Calculated properties

Al₂Ca₂MgSe₆ [#1]; optPBE-vdW; formation enthalpy -1.3 eV/atom
Ga3P2Sb [I-4m2], +0.8% biaxial strain in the (001) plane; PET-OMat-S (machine-learned potential); E_strain 0.934 meV atom⁻¹; direction-averaged in-plane stress σip (positive for tension) 0.776 GPa
Al₂GeZr [#139]; r2SCAN; phonon resistivity ρph perpendicular to c at T = 300 K 32.80 uOhm cm; phonon-induced electrical resistivity in the c direction at 300 K 19.91 uOhm cm; total EPC strength λ 0.510; electronic mean free path ℓ at 300 K 5.782 nm
HgP2 [P63/mmc]; r2SCAN+D3(BJ); bulk modulus 33 GPa